Simulation summary

crystal & space group & system & functional & result \\
\hline
MgCo2O3 & C2/m & - & r²SCAN+U & ρ 5.47 g/cm^3; signed distance to the hull of all other phases (positive above) 81 meV atom⁻¹ \\
SrTa3O4 & Amm2 & - & DFT-r2SCAN & ρ 10.13 g/cm^3; signed distance to the hull of all other phases (positive above) 96 meV atom⁻¹; atomisation energy per atom 7.11 eV per atom; total density of states (TDOS) at E_F 0.38 per eV per atom \\
La3NiO4 & R-3m & - & DFT-r2SCAN & ρ 6.64 g/cm^3; signed distance to the hull of all other phases (positive above) 56 meV atom⁻¹; atomisation energy per atom 6.53 eV per atom \\
NiPd9Sn2 & P-3m1 & - & DFT-r2SCAN & ρ 11.23 g/cm^3; signed distance to the hull of all other phases (positive above) 41 meV atom⁻¹; atomisation energy per atom 4.31 eV per atom; total density of states (TDOS) at E_F 0.59 per eV per atom \\
Zn2FeScO5 & P63/mmc & - & r²SCAN+U & ρ 4.87 g/cm^3; signed distance to the hull of all other phases (positive above) 160 meV atom⁻¹ \\
Mn2Au3Sb3 & R3m & - & r²SCAN+rVV10 & ρ 9.58 g/cm^3; signed distance to the hull of all other phases (positive above) 98 meV atom⁻¹; atomisation energy per atom 3.45 eV per atom; total density of states (TDOS) at E_F 0.27 per eV per atom \\
CrNb2O3 & P4/mmm & - & DFT-r2SCAN & ρ 6.74 g/cm^3; signed distance to the hull of all other phases (positive above) 107 meV atom⁻¹; atomisation energy per atom 6.19 eV per atom; total density of states (TDOS) at E_F 0.27 per eV per atom \\
CuTaTe3 & P2/m & - & DFT-r2SCAN & ρ 7.71 g/cm^3; atomisation energy per atom 3.99 eV per atom; total density of states (TDOS) at E_F 0.359 per eV per atom \\
InRhVO6 & P-1 & - & DFT-r2SCAN & ρ 5.61 g/cm^3; signed distance to the hull of all other phases (positive above) 210 meV atom⁻¹; atomisation energy per atom 4.91 eV per atom \\
ZnMn2SiS5 & Cmm2 & - & r²SCAN+rVV10 & ρ 3.19 g/cm^3; signed distance to the hull of all other phases (positive above) 23 meV atom⁻¹; atomisation energy per atom 4.15 eV per atom \\
AlMo2(BO3)3 & P321 & - & r²SCAN+U & ρ 4.65 g/cm^3; signed distance to the hull of all other phases (positive above) 15 meV atom⁻¹ \\
Zn3InGaN4 & C2 & - & DFT-r2SCAN & ρ 5.33 g/cm^3; signed distance to the hull of all other phases (positive above) 67 meV atom⁻¹; atomisation energy per atom 3.32 eV per atom \\
Co2Zn3Sb4 & P21 & - & r²SCAN+rVV10 & ρ 8.10 g/cm^3; signed distance to the hull of all other phases (positive above) 77 meV atom⁻¹; atomisation energy per atom 2.95 eV per atom; total density of states (TDOS) at E_F 0.15 per eV per atom \\
WNi3Cu2 & Cm & - & DFT-r2SCAN & ρ 11.65 g/cm^3; signed distance to the hull of all other phases (positive above) 16 meV atom⁻¹; atomisation energy per atom 4.98 eV per atom; total density of states (TDOS) at E_F 0.55 per eV per atom \\
Ag3SbS4 & I-42m & - & r²SCAN+rVV10 & ρ 5.00 g/cm^3; signed distance to the hull of all other phases (positive above) 37 meV atom⁻¹; atomisation energy per atom 3.23 eV per atom \\
NbMoAs2 & P21/m & - & DFT-r2SCAN & ρ 8.19 g/cm^3; signed distance to the hull of all other phases (positive above) 64 meV atom⁻¹; atomisation energy per atom 4.94 eV per atom; total density of states (TDOS) at E_F 0.52 per eV per atom \\
PtGaO2 & R-3m & - & DFT-r2SCAN & ρ 11.00 g/cm^3; signed distance to the hull of all other phases (positive above) 32 meV atom⁻¹; atomisation energy per atom 4.95 eV per atom; total density of states (TDOS) at E_F 0.12 per eV per atom \\
SbAsSe4 & P21 & - & r²SCAN+rVV10 & ρ 5.25 g/cm^3; signed distance to the hull of all other phases (positive above) 12 meV atom⁻¹; atomisation energy per atom 2.94 eV per atom \\
Ge13Si4 & Fd-3m & spin polarization neglected & DFT-r2SCAN & ρ 4.07 g/cm^3; atomisation energy per atom 4.01 eV per atom \\
Ru2IrO5 & P4/m & - & DFT-r2SCAN & ρ 7.31 g/cm^3; signed distance to the hull of all other phases (positive above) 363 meV atom⁻¹; atomisation energy per atom 4.95 eV per atom; total density of states (TDOS) at E_F 0.42 per eV per atom \\
Ti8OsCu2Te & C2/m & - & HSE06+D3 & ρ 7.60 g/cm^3; signed distance to the hull of all other phases (positive above) 38 meV atom⁻¹ \\
Bi2GeSe5 & Cmc21 & - & r²SCAN+rVV10 & ρ 6.02 g/cm^3; signed distance to the hull of all other phases (positive above) 170 meV atom⁻¹; atomisation energy per atom 3.05 eV per atom \\
Ge2NbO6 & C2/m & - & DFT-r2SCAN & ρ 6.10 g/cm^3; signed distance to the hull of all other phases (positive above) 46 meV atom⁻¹; atomisation energy per atom 5.61 eV per atom \\
LaNbO3 & P1 & - & DFT-r2SCAN & ρ 6.50 g/cm^3; signed distance to the hull of all other phases (positive above) 12 meV atom⁻¹; atomisation energy per atom 7.00 eV per atom \\